Computed values

* CH₃NH₂* → CH₂NH₂* + H* on the Al-terminated Ni₂Al₃(101̄1) surface: r²SCAN+rVV10//rev-vdW-DF2 (remark: not checked against measurements) reaction energy with each species adsorbed separately -0.52 eV
* the reaction Ir(cyclo[CH2CHCHCHCHCH])(EtCp)* → Ir(EtCp)* + cyclo[CH2CHCHCHCHCH]* on Ir(100): r²SCAN+rVV10//rev-vdW-DF2 (remark: this method puts whole depositions too far uphill; an adsorbate's ring lies on the surface, and has nearly left its metal) reaction energy with each species adsorbed separately -1.27 eV
* Al(CH₃)F* → AlF* + CH₃* on D0₂₃ ZrAl₃(110) (Al-terminated): r²SCAN+rVV10//rev-vdW-DF2 (remark: this method puts whole depositions too far uphill) reaction energy with each species adsorbed separately 0.61 eV
* the reaction CH3OH* → CH2OH* + H* on Rh(211) precovered with 1.7 acac per nm², 1.78 nm² cell, acac: acetylacetonate: rev-vdW-DF2 (remark: not checked against measurements) reaction energy with each species adsorbed separately -0.09 eV
* Si(100)-(2×1) with a monolayer of hydrogen (one H on every dimerized Si), reaction Si-H* + SiH3Me → Si-SiH2Me* + H2 (ligand exchange on a hydrogen-ended surface), A_cell = 1.18 nm²: HSE06-D3(BJ)//r²SCAN+rVV10 (remark: not checked against measurements; a state may be no true minimum) net energy change for adsorption plus surface reaction, starting from separated reactants and excluding product desorption -0.38 eV, ΔE for desorption of the volatile product 0.07 eV
* CF₃C(O)CHC(CF)O* dissociating to CF₂C(O)CHC(CF)O* + F* on Al/Cu-terminated η2-CuAl(001) (b < c < a): optB88-vdW//rev-vdW-DF2 (remark: not checked against measurements) reaction energy with each species adsorbed separately -1.69 eV
* bond-breaking step that turns adsorbed CHCCHCHCHC into adsorbed CCHCHCHCC plus hydrogen adatom on Al/Ru-terminated RuAl(110): rev-vdW-DF2 (remark: not checked against measurements) reaction energy with each species adsorbed separately 0.22 eV
* SiH₄* dissociation to SiH₃* + H* on O/Ru(101̄5) with 8.9 O atoms/nm², slab cell with a surface area of 1.35 nm²: rev-vdW-DF2 (remark: not checked against measurements; the layer rearranges into a higher form than its reference, and a lower one may exist; it may split as it lands; the search may have missed a lower arrangement of the layer) reaction energy with each species adsorbed separately -0.79 eV